| Crystal | Space group | System | Theory | Result | experimental value |
|---|---|---|---|---|---|
| monoclinic Rb₂AuCuO₂ | No. 12 | - | SevenNet-0 (machine-learned potential) | lowest ω_opt(Γ) (< 0 if imaginary) 42.87 1/cm | - |
| rutile zinc(II) fluoride | No. 136 | +1.6% uniaxial strain along [100], other dimensions held | optB88-vdW | effective mass of electrons 0.44 mₑ | - |
| monoclinic ordered Sc₀.₈Al₀.₂N | No. 12 | - | PET-MAD-S 1.6 (machine-learned potential) | volume per atom 10.7 Å^3/atom | - |
| trigonal ordered In₀.₅Ga₀.₅P | No. 156 | - | PET-OMat-S (machine-learned potential) | ΔEf -0.29 eV atom⁻¹ | - |
| C | Fd-3m | -2% uniaxial strain along [001] | HSE06@PBE | calculated E_gap 4.67 eV | unstrained C (diamond, Fd-3m): band gap = 5.3 eV (0 K) |
| monoclinic Ta₂NbCN₂ | No. 6 | - | rVV10 | density of states within about 0.2 eV of the Fermi energy 0.229 states/eV per atom | - |
| trigonal RuCo | No. 156 | - | MACE-MPA-0 (machine-learned potential) | ΔEf 0.13 eV atom⁻¹ | - |
| Nb3VCN3 | Pmm2 | - | PBE | maximum first-shell bond length around niobium 2.267 angstrom | - |